DFT results

formula	symmetry	system	theory	result
RaZnPF	P4/nmm, no. 129	-	GGA-PBEsol	volume 20.8 Å³ per atom
tetrataenite (NiFe)	-	tin at the iron position, sublattice concentration 1/16	GGA-PBEsol	density of states within about 0.4 eV of the Fermi level 0.795 states/eV per atom; spin polarisation near the Fermi level -31.90 %; net spin moment of the cell 47.6 μB; largest spin moment on one atom 2.654 μB